First-principles data

Calculations on ZnO with 8.33% of anion sites occupied by Se, in the layered hexagonal form held flat (Zn48O44Se4 supercell, cell shape and volume relaxed to zero stress) with DFT (LDA) (remark: not checked against measurements) yield a cell length a of 3.412 Å and a c-axis lattice parameter of 4.634 Å.
Calculations on the C(Ge)–C(Ge) complex in diamond-cubic Ge (Fd-3m, #227) (spin state with total moment 0 μB for defect charge 0 and 1 μB for defect charge -1) with hybrid DFT (HSE06) (remark: a lower electronic state was found; the pair isn't bound at some charges; one vibration describes it poorly; such values missed their lab check) yield a S (q = 0, from the q = -1 geometry) of 15, an energy of the effective phonon mode at charge 0, 1D configuration coordinate for the 0/-1 transition of 51 meV and an energy of the effective phonon mode at charge -1, 1D configuration coordinate for the 0/-1 transition of 14 meV.
Calculations on InAlP2:Sn (P-4m2, [Sn] = 6.8×10²⁰ cm⁻³, 6.25% of Al sites) (long-range-ordered alloy, regularly spaced neutral dopants, constrained to the pristine r2SCAN cell, no SO coupling) with TASK on r²SCAN geometries (remark: not checked against measurements) yield a Sn contribution to the conduction band minimum of 3.3 % and a minority-minus-majority spin splitting of the conduction band minimum (CBM) of 0.023 eV.
With G0W0@ωB97X-D3(BJ)//ωB97X-D3(BJ), we obtain for gaseous Mo(CF3)F5 (name: pentafluoro(trifluoromethyl)molybdenum) (remark: not checked against measurements) a binding energy of occupied level 1, counted from the highest, with levels of like energy grouped of 12.3 eV, a binding energy of occupied level 2, counted from the highest, with levels of like energy grouped of 14.9 eV, a binding energy of occupied level 3, counted from the highest, with levels of like energy grouped of 15.3 eV, a binding energy of occupied level 4, counted from the highest, with levels of like energy grouped of 15.8 eV, a binding energy of occupied level 5, counted from the highest, with levels of like energy grouped of 16.4 eV and a binding energy of occupied level 6, counted from the highest, with levels of like energy grouped of 16.6 eV.
With LAK on r²SCAN geometries, we obtain for an H atom (of a hydroxyl; nearest O at 0.971 and 2.27 Å; its O has In at 2.24 Å (which has 6 O), In at 2.42 Å (5 O), In at 2.51 Å (5 O)) at an O vacancy holding two H (charge +2; as one H on metal and a hydroxyl; the missing O was bonded to 3 In; nearest metals In at 2.0 Å, In at 2.3 Å, In at 2.7 Å, Zn at 2.8 Å and In at 3.5 Å) in amorphous In-Zn oxide (In:Zn = 5:1) (remark: such values missed their lab check, which had only other elements; a learned potential made the glass) a ²H quadrupole coupling constant C_Q of 0.284 MHz and a ηQ of 0.08.
Calculations on O interstitial near the Si(001) interface with Si4O5N2 (2.7 Å into amorphous Si4O5N2 from interface 1, bonded to 1 N + 1 Si at charge 0 and to 2 Si at charge -2) with hybrid DFT (HSE06) (remark: one site in one model; not converged with the cell's size; this method missed its lab check) yield a defect effective U parameter centered on charge state -1 of 0.17 eV.
With r²SCAN on HSE06 geometries, we obtain for the N(O)–N(O) complex in ZrSiO4 (I4_1/amd, #141) (charge +1, spin 1/2, about C1 symmetry, nucleus: N with 1 N at 1.36 Å, 1 Si at 1.78 Å and 1 Zr at 2.16 Å, part of the defect and with the most spin) (remark: a lower, rearranged state exists; in a test radical the isotropic part was over 25% off the all-electron value) an isotropic part of the nitrogen-14 hyperfine tensor of 44.0 MHz and a ¹⁴N dipolar HFCC A_dip (A∥ = A_iso + 2A_dip) of 30.7 MHz.
With PBEsol ΔSCF on r²SCAN geometries, we obtain for the Si(B)–Be(B) complex in BN (F-43m, #216) (charge 0, atom: N with 2 B at 1.53 Å, 1 Si at 1.65 Å and 1 Be at 1.66 Å, 1.7 Å from the defect) (remark: such values missed their lab check) a N 1s core-electron binding energy shift (ΔCEBE) relative to the pristine lattice of -0.52 eV.